First-principles data

compound, space group, functional, formation energy [eV/atom], expt.
Ta4ReN3, P-6m2, r2SCAN, -0.9, -
Nb₁₂InSi₄C₆Bi, "P6̄, #174", r2SCAN, -0.5, -
Sc₈Hf₆N₉, "R3̄m, #166", r2SCAN, -1.7, -
Hf₁₆C₁₅, "R3̄m, #166", r2SCAN, -1.1, -
BaSiF₆, "R3̄m, #166", r2SCAN+rVV10, -3.9, "formation enthalpy = -2894 kJ/mol, or -3.749 eV/atom (298 K)"
NbWO5, Pnma, r2SCAN+U, -2.5, -
Zr2N2Po, P21/m, r2SCAN, -1.5, -
K₂Cu₂Pt₃S₈, "C2/m, #12", r2SCAN, -0.6, -
Ge₃SiO₈, "P4̄, #81", r2SCAN, -2.1, -
Pb₄Sn₁₁MoTe₁₆, "I4/mmm, #139", r2SCAN+rVV10, -0.3, -
NaNi₂SbTe₂, "P6₃/mmc, #194", r2SCAN, -0.4, -
BaB2O4, I422, r2SCAN, -2.6, -
Zr₂TaN₃, "I4/mmm, #139", r2SCAN, -1.6, -
Cd2Zn2AsPI2, Pc, r2SCANh, -0.5, -
CaAlBO₄, "Pnma, #62", PBE0, -3.0, -
SrCa3N2F2, R-3m, HSE06, -2.0, -
Y₆Cu₁₆Al₇, "Fm3̄m, #225", r2SCAN, -0.4, -
K₃NaGe₄O₆, "R3, #146", r2SCAN, -1.6, -
Sr₃BeO₄, "Pbcm, #57", r2SCAN+rVV10, -3.0, -
Mg₄MnNbN₆, "C2, #5", r2SCAN, -0.9, -
Mg₂Si₂AsP₃, "C2, #5", r2SCAN, -0.5, -
AgIn5S8, F-43m, r2SCAN, -0.7, -
InGa₂AlAs₄, "I4̄2m, #121", r2SCAN+rVV10, -0.5, -
Sr₅Te₂S₃, "R3̄m, #166", r2SCAN+rVV10, -2.3, -